DFT results

* a free-standing (100) film of 8 cation layers cut from tetragonal (P42/nmc) HfO2, indexed on a 3.6 × 3.6 × 5.2 Å cell, with 1 × (O replaced by 2 F) on each face per 37 Å² cell: LDA on r2SCAN+rVV10 geometries (remark: not checked against measurements; it may have no barrier to the lower form; rough, as the bare film leaves this phase; only metastable) energy change from the bare film (per O replaced by 2 F, taking up HF and giving off H2O, negative if favorable) -2.189 eV